exchange reaction NbH₃Cl₂(g) + BH₃(g) → NbH₄Cl(g) + BH₂Cl(g); ωB97X-D3(BJ); ΔS of reaction at 1 bar and 298 K 22.5 J/(mol K); ΣZPE(products) − ΣZPE(reactants) -2.9 kJ/mol
gas-phase reaction Ti(nPr)(OMe)3 → Ti(OMe)3 + nPr; PBE0-D3(BJ); reaction entropy ΔSr (298 K, 1 bar) 198 J/(mol K)
exchange reaction W(CH₃)₆(g) + Zn(C₂H₅)₂(g) → W(C₂H₅)(CH₃)₅(g) + Zn(C₂H₅)(CH₃)(g); ωB97X-D3(BJ); ΔS of reaction at 1 bar and 298 K -16.3 J/(mol K); ΣZPE(products) − ΣZPE(reactants) 3.6 kJ/mol
gas-phase abstraction Ru(cod)(CO)3 + O → Ru(cyclo[CH2CH2CHCHCH2CHCHCH])(CO)3 + OH, cod: 1,5-cyclooctadiene; ωB97X-D3(BJ); ΔS of reaction at 1 bar and 298 K 31.6 J/(mol K); ΣZPE(products) − ΣZPE(reactants) -14.3 kJ/mol